r2SCAN run on AuSi2N3 (space group Cmc21, No. 36), -1.2% biaxial strain in the (100) plane finished: electron effective mass m* = 1.49 m0